Hf2La2O7 pyrochlore; HSE06 (remark: without LO-TO splitting); maximum zone-center phonon frequency (no LO-TO splitting): 761 1/cm; vs measured: highest zone-centre phonon 755 cm⁻¹ (pyrochlore, powder, highest Raman-active mode, F2g, Raman spectroscopy)
ε-V4Ag2O11; r2SCAN (remark: without LO-TO splitting); maximum zone-center phonon frequency (no LO-TO splitting): 1015 1/cm
monoclinic HfO2 [P21/c, No. 14]; r2SCAN (remark: without LO-TO splitting); maximum zone-center phonon frequency (no LO-TO splitting): 770 1/cm; vs measured: highest zone-centre phonon 774 cm⁻¹ (monoclinic, highest Raman-active mode, Raman spectroscopy)